DFT-PBEsol predicts that Ba₂AgSi [R3m] has a lowest optical-branch frequency at the BZ center (negative for an imaginary mode) of 61.02 cm⁻¹.